Computed values

We ran r2SCAN on SnGe3 (P-4m2) and found that its bulk modulus B0 is 61 GPa.